DFT results

| compound | space group | system | method | result |
|---|---|---|---|---|
| CaHf4S8 | R-3m | neutral Vac_Hf (site 2 of 2), 26-atom cell | DFT-HSE06 | DOS within ~0.4 eV of EF 0.303 states/eV per atom |
| TaRu2RhAl2 | P4mm | neutral Vac_Rh (site 2 of 2), 48-atom cell | DFT (LDA) | DOS within ~0.4 eV of EF 0.626 states/eV per atom |
| CaLa2CSn | P4/mmm | neutral N_i, 30-atom cell | r2SCAN+SOC | DOS within ~0.4 eV of EF 0.324 states/eV per atom |
| Nb6Mo5Al | C2/m | Ti_Nb (next to 2 Al, 6 Mo and 6 Nb), 1 in 12 | r2SCAN+SOC | DOS within ~0.4 eV of EF 0.651 states/eV per atom |
| Hf2NbS3Te3 | P3m1 | Ta_Nb, 1 in 4 | r2SCAN+D3(BJ) | DOS within ~0.4 eV of EF 0.396 states/eV per atom |
| W3Si5C8 | Pm | - | optB88-vdW | DOS within ~0.4 eV of EF 0.362 states/eV per atom |
| Nb2Fe3Co | P63/mmc | Zn substituting for Fe, 1 in 18 | BEEF-vdW | DOS within ~0.4 eV of EF 1.355 states/eV per atom; degree of spin polarisation around EF -6.33 %; total magnetization of the cell 32.08 Bohr magnetons; largest local magnetic moment (spin contribution) 1.894 Bohr magnetons |
| YPt2Cu2 | I4/mmm | neutral Vac_Pt, 25-atom cell | DFT-r2SCAN | DOS within ~0.4 eV of EF 0.321 states/eV per atom |
| Ga6AlAsSb6 | R3m | neutral As_i, 42-atom cell | WC | DOS within ~0.4 eV of EF 0.134 states/eV per atom |
| Hf5CuSb3 | P63/mcm | Si substituting for Sb, 1 in 12 | DFT-PBEsol | DOS within ~0.4 eV of EF 0.560 states/eV per atom |
| IrGa2 | P-62m | - | r2SCAN+SOC | DOS within ~0.4 eV of EF 0.275 states/eV per atom |
| 1T-ZrTe2 | P-3m1 | Hf substituting for Zr, 1 in 9 | r2SCAN+rVV10 | DOS within ~0.4 eV of EF 0.246 states/eV per atom |
| W | Im-3m | Na substituting for W, 1 in 32 | DFT-PBEsol | DOS within ~0.4 eV of EF 0.444 states/eV per atom |
| TiGaO3 | R3c | - | DFT-r2SCAN | DOS within ~0.4 eV of EF 0.551 states/eV per atom; degree of spin polarisation around EF 99.56 %; largest local magnetic moment (spin contribution) 0.894 Bohr magnetons; enthalpy of mixing ΔH_mix from the R-3c end members Ga2O3 and Ti2O3 111.5 meV atom⁻¹ |
| Ti3Cu2Al | P4/mmm | - | DFT (LDA) | DOS within ~0.4 eV of EF 1.078 states/eV per atom |
| Pd4Al | P2_13 | - | WC | DOS within ~0.4 eV of EF 0.683 states/eV per atom |
| PuSi | Pnma | - | rMS-RPBEl | DOS within ~0.4 eV of EF 2.552 states/eV per atom; degree of spin polarisation around EF 88.22 %; largest local magnetic moment (spin contribution) 5.394 Bohr magnetons |
| Hf4AlC2Se | P-6m2 | Te_Se, 1 in 4 | DFT-PBEsol | DOS within ~0.4 eV of EF 0.246 states/eV per atom |
| HfFeNiSi2 | I-4m2 | - | SG4 | DOS within ~0.4 eV of EF 0.604 states/eV per atom |
| HfZr6In | P4/mmm | neutral In_i, 32-atom cell | DFT-r2SCAN | DOS within ~0.4 eV of EF 1.071 states/eV per atom |
| CSi3 | Cmme | - | GFN1-xTB (tight binding) | DOS within ~0.4 eV of EF 0.291 states/eV per atom |
| Sc2Pt9Ni | P4/mmm | Ti_Sc, 1 in 4 | DFT-r2SCAN | DOS within ~0.4 eV of EF 0.786 states/eV per atom |
| L12 NbRu3 | Pm-3m | Re substituting for Nb, 1 in 8 | DFT-r2SCAN | DOS within ~0.4 eV of EF 0.997 states/eV per atom |
| Ba4RhO6 | I4/mmm | Sr substituting for Ba (6-fold site), 1 in 12 | DFT-HSE06 | DOS within ~0.4 eV of EF 0.271 states/eV per atom |
| AgBiSb2Te4 | I4/mmm | - | DFT-PBEsol | DOS within ~0.4 eV of EF 0.482 states/eV per atom; Γ-point frequency of the computational cell's topmost phonon branch 114.2 cm-1 |
| NbWS2Se2 | Cm | - | DFT-r2SCAN | DOS within ~0.4 eV of EF 0.386 states/eV per atom |
| Ti3Pt4Si4 | C2/m | - | DFT-HSE06 | DOS within ~0.4 eV of EF 0.255 states/eV per atom |
| Hf4CuZn | P4/mcc | - | DFT-PBEsol | DOS within ~0.4 eV of EF 1.116 states/eV per atom |
| Pt2SnSi2 | P6_3/mmc | Al_Sn, 1 in 8 | DFT-PBEsol | DOS within ~0.4 eV of EF 0.299 states/eV per atom |
| FeW3B4 | Pc | - | DFT-r2SCAN | DOS within ~0.4 eV of EF 0.372 states/eV per atom; degree of spin polarisation around EF -0.73 %; largest local magnetic moment (spin contribution) 2.534 Bohr magnetons; enthalpy of mixing ΔH_mix from the I41/amd end members WB and FeB 46.62 meV atom⁻¹ |
| Zr6AgGa | Pm-3 | - | BEEF-vdW | DOS within ~0.4 eV of EF 1.019 states/eV per atom |
| Sc3Ru2IrAl3 | P-62m | - | rSCAN | DOS within ~0.4 eV of EF 0.634 states/eV per atom |